First-principles data

Q: What does r2SCAN give for O6 Si2 Sn1 Zn1 (C2/c)?
A: The formation enthalpy is -2.38 eV atom⁻¹.